{"formula": "Sr4Fe5P5", "sg": "Cmcm", "xc": "DFT-PBE", "ΔEf [eV atom⁻¹]": -0.47}
{"formula": "CaLa₂S₄", "sg": "I-42d", "xc": "PET-MAD-S 1.6 (machine-learned potential)", "ΔEf [eV atom⁻¹]": -2.52}
{"formula": "Ti2MoIrSi4", "sg": "Pm", "xc": "PET-MAD-S 1.6 (machine-learned potential)", "ΔEf [eV atom⁻¹]": -0.54}
{"formula": "Cs₄HfPbCl₁₂", "sg": "R-3m", "xc": "DFT-PBE", "remark": "doubtful: it includes the strain energy of another functional's geometry", "ΔEf [eV atom⁻¹]": -1.72}
{"formula": "MgCoGa₃O₇", "sg": "Cmme", "xc": "PBE+U", "ΔEf [eV atom⁻¹]": -1.80}
{"formula": "MoTaSi2", "sg": "R-3m", "xc": "PET-MAD-S 1.6 (machine-learned potential)", "ΔEf [eV atom⁻¹]": 0.11}
{"formula": "LaAu3Al7", "sg": "R-3c", "xc": "MACE-MPA-0 (machine-learned potential)", "ΔEf [eV atom⁻¹]": -0.52}
{"formula": "BeCd₄Zn₃S₈", "sg": "Pm", "xc": "DFT (LDA)", "ΔEf [eV atom⁻¹]": -0.78}
{"formula": "PbHCl", "sg": "P63/mmc", "xc": "DFT-PBEsol", "ΔEf [eV atom⁻¹]": -0.39}
{"formula": "InSrN", "sg": "P4₂/mmc", "xc": "PET-MAD-S 1.6 (machine-learned potential)", "ΔEf [eV atom⁻¹]": -0.31}
{"formula": "In₄Sn₃Pb", "sg": "I-42m", "xc": "MACE-MPA-0 (machine-learned potential)", "ΔEf [eV atom⁻¹]": 0.06}
{"formula": "ZnPtSe₂", "sg": "P-3m1", "xc": "MACE-MPA-0 (machine-learned potential)", "ΔEf [eV atom⁻¹]": -0.18}